Computed values

According to GW (G0W0@PBE), wurtzite AlAs (space group P63mc) has a theoretical band gap of 2.33 eV. As measured, AlAs (phase not stated) has a band gap of 2.2 eV (at 0 or 4 K).